DFT results

| formula | symmetry | system | method | conduction band minimum below the vacuum level [eV] |
|---|---|---|---|---|
| LiLuSTe | No. 156 | (11-20) surface, 10.2 Å film | LDA | 3.48 |
| KSnH | Ama2 | (100) surface, 7.0 Å film | PBEsol | 1.62 |
| Ag₂MgSe₄Ti | No. 82 | (100) surface, 8.9 Å film | PBEsol | 4.89 |
| F₆GaNb | No. 225 | (001) surface, 9.0 Å film | PBEsol | 4.06 |
| Cl₆NaRb₂Rh | No. 164 | (10-10) surface, 12.0 Å film | LDA | 3.65 |
| InAl4AsSb4 | R3m | (11-20) surface, 8.7 Å film | PBEsol | 4.18 |
| O₄TaY | No. 109 | (100) surface, 10.4 Å film | rMS-RPBEl | 3.35 |
| SrCu2SiS4 | I-42m | (100) surface, 12.3 Å film | PBEsol | 3.27 |
| KZnP | P63/mmc | (11-20) surface, 8.1 Å film | LDA | 2.67 |
| MgSe₂Zn | No. 122 | (110) surface, 8.2 Å film | HSE06 | 3.29 |
| BeZnS2 | Pmn21 | (010) surface, 21.7 Å film | LDA | 3.42 |
| F₄Pd | No. 43 | (100) surface, 6.9 Å film | HISS | 8.80 |